1. amorphous HfO2 with 6.7 OH/nm², reaction [C4H9S]* + InMe3 → Me* + [C4H9S]InMe2 (InMe3 = trimethylindium) at a full inhibitor layer of butanethiol (bound by BuSH + OH* → C4H9S* + H2O; 3.3 per nm²), in-plane cell area 1.19 nm², pressure of the gas 10 Pa: transition-state theory on HSE06-D3(BJ)//r2SCAN+rVV10 (remark: not checked against measurements; from a constrained structure, not a true saddle; one patch of a glass that a learned potential made; the products lie above the transition state; with estimated vibrations) log10 of the rate constant of the reaction from the adsorbed state in s⁻¹ (250 °C) 4.6
2. amorphous SiO2 with 4.1 OH/nm², reaction O-H* + MoCl5 → O-MoCl4* + HCl at a full inhibitor layer of (dimethylamino)dimethyl(octyl)silane (bound by SiMe2(nOct)(NMe2) + H* → SiC10H23* + C2H7N; 2.8 per nm²), in-plane cell area 1.45 nm², pressure of the gas 10 Pa: transition-state theory on HSE06-D3(BJ)//r2SCAN+rVV10 (remark: not checked against measurements; a higher saddle may lie on the way; an unconfirmed saddle; one patch of a glass that a learned potential made; the slab has a lower form; with estimated vibrations) log10 of the rate constant of the reaction from the adsorbed state in s⁻¹ (400 °C) -13.7